Within r2SCAN meta-GGA, apatite-type Ba2FLa3O12Si3 is found to have a mean Bader atomic volume of barium of 22.7 Å^3, a mean Bader atomic volume of lanthanum of 18.8 Å^3, a mean Bader atomic volume of silicon of 2.8 Å^3, a mean Bader atomic volume of oxygen of 15.7 Å^3 and a mean Bader atomic volume of fluorine of 17.0 Å^3.

Pd14PtSe (Amm2, no. 38) was studied in r2SCAN meta-GGA, where its mean Bader atomic volume of palladium equals 15.0 Å^3, its mean Bader atomic volume of platinum equals 17.1 Å^3 and its mean Bader atomic volume of selenium equals 15.6 Å^3.

Within r2SCAN meta-GGA, CdZn(SeCN)4 (I-4) is found to have a mean Bader atomic volume of cadmium of 21.3 Å^3, a mean Bader atomic volume of zinc of 11.4 Å^3, a mean Bader atomic volume of carbon of 11.9 Å^3, a mean Bader atomic volume of nitrogen of 21.0 Å^3 and a mean Bader atomic volume of selenium of 35.5 Å^3.

Co2InNb2Sb (I-42d, no. 122) was studied in r2SCAN meta-GGA, where its mean Bader atomic volume of niobium equals 15.6 Å^3, its mean Bader atomic volume of cobalt equals 15.2 Å^3, its mean Bader atomic volume of indium equals 20.0 Å^3 and its mean Bader atomic volume of antimony equals 22.4 Å^3.

Within r2SCAN meta-GGA, Ba2In7Sn (P-4m2, no. 115) is found to have a mean Bader atomic volume of barium of 30.7 Å^3, a mean Bader atomic volume of indium of 30.4 Å^3 and a mean Bader atomic volume of tin of 33.2 Å^3.

RhPt4Cu5 (P-1) was studied in r2SCAN meta-GGA, where its mean Bader atomic volume of rhodium equals 14.1 Å^3, its mean Bader atomic volume of platinum equals 16.8 Å^3 and its mean Bader atomic volume of copper equals 10.5 Å^3.

Within r2SCAN meta-GGA, Li2S6Sc2Ti (C2/m, no. 12) is found to have a mean Bader atomic volume of lithium of 3.7 Å^3, a mean Bader atomic volume of scandium of 9.8 Å^3, a mean Bader atomic volume of titanium of 8.9 Å^3 and a mean Bader atomic volume of sulfur of 28.6 Å^3.

Ca2MnO8Ta2 (C2/c, no. 15) was studied in r²SCAN+U, where its mean Bader atomic volume of calcium equals 11.6 Å^3, its mean Bader atomic volume of manganese equals 10.6 Å^3, its mean Bader atomic volume of tantalum equals 9.6 Å^3 and its mean Bader atomic volume of oxygen equals 13.9 Å^3.